[HSE12s] Au5Zn4Ge [P4/mmm], (101) surface, 9.4 Å film (remark: doubtful: it includes the strain energy of another functional's geometry): surface energy σ = 1.02 J m⁻²
[r2SCAN+rVV10] YGe [I41/amd, no. 141], (001) slab, 16.0-Å-thick slab (remark: doubtful: it includes the strain energy of another functional's geometry): surface energy σ = 1.13 J m⁻²
[rev-vdW-DF2] Zr6Sn2O [P4/mnc], neutral Sn vacancy, 36-atom cell, from the pure elements (remark: doubtful: it includes the strain energy of another functional's geometry): defect formation energy = 3.68 eV
[LDA] sodium nickel dioxide [Pmmn, no. 59]: average DOS within approximately ±0.2 eV of the Fermi level = 0.277 states/eV per atom
[HSE06] In2PbF4 [I4/mmm], sheet, 4 layers: calculated direct gap Eg,dir = 2.310 eV
[SOGGA] BaHBr2 [P2/m, no. 10], V_Ba[0] (16-fold site), 32-site supercell (remark: doubtful: the moment doesn't fit the electron count, so bands are partly filled on this k-mesh): net μ_spin per cell = 0.883 μ_B, highest spin magnetic moment among all atomic sites = 0.068 μ_B
[mBEEF] ordered TiPtS1.5Se2.5 [Pm, no. 6]: average DOS within approximately ±0.4 eV of the Fermi level = 0.184 states/eV per atom
[HSE06] PdCrP [P-62m, no. 189]: net spin moment = 1.06 μB per atom
[PBEsol+DMFT] manganese aluminium boride MAB phase [Cmmm, no. 65], Sn_Al, substituted fraction x = 1/5: max. long-lived d moment (PM state) = 0.525 μ_B, maximum equal-time d-shell moment = 1.897 μ_B
[PBEsol] Cr4AuGaC2 [P-6m2], (11-20) surface, 4.3 Å film: net spin moment = 0.36 μB per atom
[HSE06] Al3Ga3ScN7 [Cm, no. 8], H_i[0], 42-site supercell: calculated largest gap near EF = 3.828 eV, calculated HOMO-LUMO energy gap ΔEHL = 0.000 eV
[LDA] Zn5Mg2Te7 [Imm2, no. 44], V_Mg[0], 28-site supercell: highest spin magnetic moment among all atomic sites = 0.000 μ_B
[r2SCAN] TaNbC [P3m1], V substituting for Nb, 16.7% V: average DOS within approximately ±0.4 eV of the Fermi level = 0.324 states/eV per atom
[r2SCAN] Ga3InBP5 [R3m, no. 160]: enthalpy of formation = -0.28 eV/atom
[HSE06] MgBa2H6 [P-3m1, no. 164]: strong optical absorption onset E_onset at 10 μm⁻¹ = 4.641 eV, reflectance at 589 nm = 12.53 %, refractive index at 589 nm = 2.096, optical constant k at λ = 589 nm = 0.000, refractive index at 193 nm = 2.213, optical constant k at λ = 193 nm = 1.463
[HSEsol] Sn4GeSi9 [Cm], neutral O interstitial, 42-atom cell (remark: doubtful: a reported test of magnetic order or of stability may not show what is said of it): average DOS within approximately ±0.4 eV of the Fermi level = 0.091 states/eV per atom
[HSE06] Al2CoTeO8 [Cmmm, no. 65], V_O[0] (next to 2 Al and 1 Te), 24-site supercell: calculated largest gap near EF = 2.112 eV, calculated HOMO-LUMO energy gap ΔEHL = 2.112 eV, net μ_spin per cell = 4 μ_B, highest spin magnetic moment among all atomic sites = 1.767 μ_B
[optB86b-vdW] Ga4Rh [P-421c, no. 114], (001) slab, 13.0-Å-thick slab (remark: doubtful: it includes the strain energy of another functional's geometry): surface energy σ = 1.18 J m⁻²
[mBEEF] ferroelectric lithium metaniobate, Si_Li, substituted fraction x = 1/8 (remark: doubtful: it includes the strain energy of another functional's geometry): substitution energy = 3.20 eV
[r2SCAN+SOC] Rb2AgTaS4 [Fddd] (remark: doubtful: it includes the strain energy of another functional's geometry): enthalpy of formation = -1.25 eV/atom
[LDA] BiCa4Te2I [I4/mmm, no. 139], Sn_Bi, substituted fraction x = 1/4: net μ_spin per cell = 0.998 μ_B, highest spin magnetic moment among all atomic sites = 0.582 μ_B
[PBEsol] Y2Fe3Al [P63/mmc], (10-10) surface, 13.4 Å film: average DOS within approximately ±0.2 eV of the Fermi level = 1.023 states/eV per atom, degree of spin polarisation around EF = -28.75 %, highest spin magnetic moment among all atomic sites = 2.106 μ_B
[PBEsol] ordered Zr0.5Ti0.5Sb [P21, no. 4] (remark: without LO-TO splitting): top zone-centre optical mode = 237 1/cm
[PET-OMat-S (machine-learned potential)] ordered Cs1.5Rb0.5AgBi [Pm, no. 6]: shear modulus (VRH average) = 5.35 GPa, polycrystalline Young's modulus (Hill) = 13.90 GPa, Poisson's ratio (Hill) = 0.299
[HSE06] Au2Ni [C2/m, no. 12], (001) slab, 6.7-Å-thick slab: net spin moment = 0.34 μB per atom
[PBEsol] HgZn3STe3 [Amm2], neutral Zn-on-Hg antisite, 32-atom cell, from the pure elements: defect formation energy = -0.65 eV
[DD-RSH-CAM] BiCd2AcO6 [R3, no. 146]: calculated HOMO-LUMO energy gap ΔEHL = 3.209 eV
[LDA] Co3Fe2, slab cut parallel to the (0001) plane, slab thickness ca. 8 Å, Miller indices {111} in the underlying cubic lattice, Mn substitution at the outermost Co positions: workfunction = 3.92 eV
[rVV10] SnHf4Se10 [C2/m, no. 12]: average DOS within approximately ±0.4 eV of the Fermi level = 0.150 states/eV per atom
[optB88-vdW] Rh6PtGa [C2/m], neutral Ga-on-Rh antisite (next to 2 Ga, 2 Pt and 8 Rh), 32-atom cell: average DOS within approximately ±0.4 eV of the Fermi level = 1.164 states/eV per atom
[MS0] AcOH [F-43m, no. 216], N_O, substituted fraction x = 1/8: net μ_spin per cell = 0.999 μ_B, highest spin magnetic moment among all atomic sites = 0.540 μ_B
[PET-OMAD-S (machine-learned potential)] Sc3CaLi4 [Cmmm, no. 65]: enthalpy of formation = 0.22 eV/atom